HSE06 gives CoZnSn (space group Ama2) (remark: doubtful: it includes the strain energy of another functional's geometry) a ΔH_f of 0.17 eV/atom.
r2SCAN+SOC predicts that the (11-20) face of Th2N2Se (space group P-3m1) (8.0 Å thick) has a calculated direct gap E_g,dir of 1.903 eV.